First-principles data

## 4H-Ge in P63/mmc, +3.6% biaxial strain in the (11-20) plane
Tersoff (force field) results
strain energy E_s: 29.51 meV per atom
mean biaxial stress (tension positive): 5.435 GPa

## orthorhombic CdSiPBi in I2₁2₁2₁
PET-OMat-S (machine-learned potential) results
softest optical mode frequency at q = 0 (negative if unstable): 30.02 cm-1